HISS gives InZnZr4(110) [C2/m] (14.5 Å film) (remark: doubtful: it includes the strain energy of another functional's geometry) a surface energy γ of 1.7 J m-2.

DFT-PBEsol predicts that the (11-20) surface of Ba3SnN [P63/mmc] (7.6 Å film) has a surface energy γ of 0.5 J m-2.

DFT (r2SCAN) gives the (11-20) surface of NaAgCdSe2 [P3m1] (6.5 Å film) (remark: doubtful: it includes the strain energy of another functional's geometry) a surface energy γ of 0.4 J m-2.

WC predicts that ordered PbS0.2Se0.8(001) [I4/m] (12.1 Å film) (remark: doubtful: it includes the strain energy of another functional's geometry) has a surface energy γ of 0.3 J m-2.

HSE12s predicts that CoRuSc2(110) [Fm-3m] (4.4 Å film) (remark: doubtful: it includes the strain energy of another functional's geometry) has a surface energy γ of 1.1 J m-2.

PET-OMat-S (machine-learned potential) gives NiPdCo4(11-20) [P-6m2] (6.3 Å film) a surface energy γ of 2.1 J m-2.

PET-OMat-S (machine-learned potential) gives HgNaSe(010) [C2/m] (8.0 Å film) a surface energy γ of 0.2 J m-2.

DFT (r2SCAN) gives Mo2WNb(100) [Immm] (7.9 Å film) a surface energy γ of 3.6 J m-2.

DFT (LDA) predicts that Nb2Ta(001) [I4/mmm] (19.7 Å film) (remark: doubtful: it includes the strain energy of another functional's geometry) has a surface energy γ of 2.6 J m-2.

hybrid DFT (HSE06) gives the (001) surface of SrCa2Te3 [Immm] (6.8 Å film) a surface energy γ of 0.7 J m-2.

DFT (r2SCAN) gives AgScSe2(100) [P212121] (9.9 Å film) a surface energy γ of 0.6 J m-2.

r2SCAN+SOC gives the (110) surface of La3Ga2Ge4 [C2/m] (12.0 Å film) (remark: doubtful: it includes the strain energy of another functional's geometry) a surface energy γ of 0.8 J m-2.